Calculated properties

The 11 O atoms (those within 4 Å of the defect) at interstitial H (charge -1; as H on metal; nearest metals Zn at 1.6 Å, Zn at 1.8 Å, Zn at 2.3 Å, Zn at 3.1 Å and In at 3.3 Å) in amorphous In-Zn oxide (In:Zn = 1:2) was studied in r2SCAN meta-GGA (remark: not checked against measurements; a learned potential made the glass; usually not the lowest form at this charge; includes a lasting rearrangement of the glass; without the cell's charged background, about 0.2 eV higher per unit of positive charge), where its mean initial-state O 1s binding-energy shift (relative to the same atoms without the defect) equals -0.10 eV.
Within r2SCAN meta-GGA, the 13 O atoms (those within 4 Å of the defect) at an O vacancy holding one H (charge +1; as H on metal; the missing O was bonded to 2 In and 1 Zn; nearest metals In at 2.1 Å, In at 2.1 Å, Zn at 2.7 Å, Zn at 3.6 Å and Zn at 3.6 Å) in low-density non-crystalline InGaZnO₄ (mass density 5.53 g/cm³) (remark: not checked against measurements; a learned potential made the glass; without the cell's charged background, about 0.2 eV higher per unit of positive charge) is found to have a mean initial-state O 1s binding-energy shift (relative to the same atoms without the defect) of 0.18 eV.
Within r2SCAN meta-GGA, the 12 O atoms (those within 4 Å of the defect) at an O vacancy holding one H (charge +1; as H on metal; the missing O was bonded to 3 Ga and 1 Zn; nearest metals Ga at 1.8 Å, Ga at 2.2 Å, Ga at 2.3 Å, Zn at 2.3 Å and Ga at 2.9 Å) in amorphous multicomponent oxide with In, Ga and Zn cations in a mole ratio of 1:3:2 (remark: not checked against measurements; a learned potential made the glass; without the cell's charged background, about 0.2 eV higher per unit of positive charge) is found to have a mean initial-state O 1s binding-energy shift (relative to the same atoms without the defect) of 0.23 eV.
The 10 non-hydroxyl O atoms (those within 4 Å of the defect) at interstitial H (charge -1; as a hydroxyl; nearest metals In at 2.5 Å, Zn at 2.6 Å, Ga at 2.6 Å, In at 2.6 Å and In at 3.0 Å) in amorphous multicomponent oxide with In, Ga and Zn cations in a mole ratio of 2:1:1 was studied in r2SCAN meta-GGA (remark: not checked against measurements; a learned potential made the glass; it may ionize in a larger cell; metals trap two of the electrons, and in HSE06 such forms are almost never as stable as charge +1; includes a lasting rearrangement of the glass; without the cell's charged background, about 0.2 eV higher per unit of positive charge), where its mean initial-state O 1s binding-energy shift (relative to the same atoms without the defect) equals -0.29 eV.
The 12 O atoms (those within 4 Å of the defect) at an O vacancy (charge 0; the missing O was bonded to 2 In and 2 Zn; nearest metals In at 1.4 Å, Zn at 2.2 Å, Zn at 2.6 Å, Zn at 2.6 Å and In at 2.7 Å) in amorphous In-Ga-Zn oxide (In:Ga:Zn = 5:1:6) was studied in r2SCAN meta-GGA (remark: not checked against measurements; a learned potential made the glass), where its mean initial-state O 1s binding-energy shift (relative to the same atoms without the defect) equals 0.09 eV.
The model's 52 O atoms bonded to two Si in the amorphous SiO2 in a stack of SiO₂/GaN system (polar GaN orientations) was studied in PBEsol on HSE06 geometries (remark: atoms' shifts narrowly missed their lab check; one small model of the interface), where its mean initial-state O 1s binding-energy shift (relative to the mean line inside the amorphous SiO2) equals 0.04 eV, its lowest initial-state O 1s binding-energy shift (relative to the mean line inside the amorphous SiO2) equals -0.32 eV and its highest initial-state O 1s binding-energy shift (relative to the mean line inside the amorphous SiO2) equals 0.70 eV.
Within r2SCAN meta-GGA, the 13 O atoms (those within 4 Å of the defect) at an O vacancy holding one H (charge +1; as H on metal; the missing O was bonded to 1 In and 3 Zn; nearest metals Zn at 1.9 Å, Zn at 1.9 Å, Zn at 1.9 Å, In at 2.4 Å and Zn at 3.4 Å) in amorphous multicomponent oxide with In, Ga and Zn cations in a mole ratio of 1:1:4 (remark: not checked against measurements; a learned potential made the glass; without the cell's charged background, about 0.2 eV higher per unit of positive charge) is found to have a mean initial-state O 1s binding-energy shift (relative to the same atoms without the defect) of 0.19 eV.
The 10 O atoms (those within 4 Å of the defect) at an O vacancy (charge +2; the missing O was bonded to 2 In and 1 Ga; nearest metals In at 2.2 Å, In at 2.2 Å, Ga at 2.3 Å, Ga at 3.5 Å and Ga at 3.5 Å) in amorphous In-Ga oxide (In:Ga = 1:1) was studied in r2SCAN meta-GGA (remark: not checked against measurements; a learned potential made the glass; without the cell's charged background, about 0.2 eV higher per unit of positive charge), where its mean initial-state O 1s binding-energy shift (relative to the same atoms without the defect) equals 0.32 eV.
The model's 2 O atoms bonded to two Ga and one In in the amorphous In3GaZn2O8 in a stack of amorphous HfO2 on amorphous In3GaZn2O8 was studied in PBEsol on HSE06 geometries (remark: atoms' shifts narrowly missed their lab check; one small model of the interface), where its mean initial-state O 1s binding-energy shift (relative to the mean line inside the amorphous In3GaZn2O8) equals 0.18 eV, its lowest initial-state O 1s binding-energy shift (relative to the mean line inside the amorphous In3GaZn2O8) equals 0.03 eV and its highest initial-state O 1s binding-energy shift (relative to the mean line inside the amorphous In3GaZn2O8) equals 0.34 eV.
Within r2SCAN meta-GGA, the 12 non-hydroxyl O atoms (those within 4 Å of the defect) at interstitial H (charge -1; as a hydroxyl; nearest metals Ga at 2.3 Å, Zn at 2.4 Å, Zn at 2.5 Å, Ga at 2.6 Å and In at 2.8 Å) in amorphous multicomponent oxide with In, Ga and Zn cations in a mole ratio of 1:1:2 (remark: not checked against measurements; a learned potential made the glass; metals trap two of the electrons, and in HSE06 such forms are almost never as stable as charge +1; includes a lasting rearrangement of the glass; without the cell's charged background, about 0.2 eV higher per unit of positive charge) is found to have a mean initial-state O 1s binding-energy shift (relative to the same atoms without the defect) of -0.05 eV.
The model's 2 O atoms bonded to three W and one Hf in the amorphous HfO2 in a stack of W(110)/a-HfO₂/W(110) was studied in PBEsol on r2SCAN geometries (remark: atoms' shifts narrowly missed their lab check; one small model of the interface; the stack has a lower, rebuilt form; the shift's zero is unsure by a few tenths of an eV), where its mean initial-state O 1s binding-energy shift (relative to the mean line 3 to 5.5 Å from the metal in the amorphous HfO2) equals 1.26 eV, its lowest initial-state O 1s binding-energy shift (relative to the mean line 3 to 5.5 Å from the metal in the amorphous HfO2) equals 1.13 eV and its highest initial-state O 1s binding-energy shift (relative to the mean line 3 to 5.5 Å from the metal in the amorphous HfO2) equals 1.38 eV.
Within r2SCAN meta-GGA, the 12 O atoms (those within 4 Å of the defect) at an O vacancy (charge +2; the missing O was bonded to 3 In; nearest metals In at 2.1 Å, In at 2.1 Å, In at 2.3 Å, In at 3.5 Å and In at 3.6 Å) in amorphous In2O3 (remark: not checked against measurements; a learned potential made the glass; includes a lasting rearrangement of the glass; without the cell's charged background, about 0.2 eV higher per unit of positive charge) is found to have a mean initial-state O 1s binding-energy shift (relative to the same atoms without the defect) of 0.01 eV.
The 12 O atoms (those within 4 Å of the defect) at interstitial H (charge -1; as H on metal; nearest metals In at 1.8 Å, Zn at 1.8 Å, In at 2.8 Å, Zn at 2.8 Å and Zn at 3.0 Å) in amorphous multicomponent oxide with In, Ga and Zn cations in a mole ratio of 3:1:2 was studied in r2SCAN meta-GGA (remark: not checked against measurements; a learned potential made the glass; usually not the lowest form at this charge; includes a lasting rearrangement of the glass; without the cell's charged background, about 0.2 eV higher per unit of positive charge), where its mean initial-state O 1s binding-energy shift (relative to the same atoms without the defect) equals 0.00 eV.
Within r2SCAN meta-GGA, the 12 O atoms (those within 4 Å of the defect) at an O vacancy (charge +2; the missing O was bonded to 1 In and 2 Ga; nearest metals Ga at 2.0 Å, In at 2.1 Å, Ga at 2.3 Å, Zn at 2.7 Å and In at 3.4 Å) in amorphous multicomponent oxide with In, Ga and Zn cations in a mole ratio of 3:1:1 (remark: not checked against measurements; a learned potential made the glass; without the cell's charged background, about 0.2 eV higher per unit of positive charge) is found to have a mean initial-state O 1s binding-energy shift (relative to the same atoms without the defect) of 0.17 eV.